Simulation summary

| formula | case | functional | remark | thermodynamic charge-state transition energy (+1/0) measured from the valence band top of 4H-SiC [eV] |
|---|---|---|---|---|
| interstitial H near the SiO₂/4H-SiC interfaces on both polar faces | 1.2 Å into the amorphous SiO2 from interface 1, the Si face, (0001), of 4H-SiC against SiO2, bonded to 1 C at charge +2, bonded to 1 Si at charge -1 | TASK | one site in one model; the same calculation in HSE06 missed its lab check | 1.37 |